Simulation summary

CsKSn<sub>2</sub>O<sub>3</sub> in C2, at the lattice parameters of CsKPb<sub>2</sub>O<sub>3</sub> | RS-DDH | theoretical E<sub>gap</sub>: 2.83 eV
Zr<sub>3</sub>Ru in Immm | HSE | atomic volume: 20.1 Å³ per atom
β-hafnium nitride bromide in R-3m | HSE06+D3(BJ) | largest normal-mode wavenumber at the simulation cell's Brillouin-zone center: 734.5 cm⁻¹
CaAgPO<sub>4</sub> in I-4 | GGA-PBEsol | bulk modulus B: 61 GPa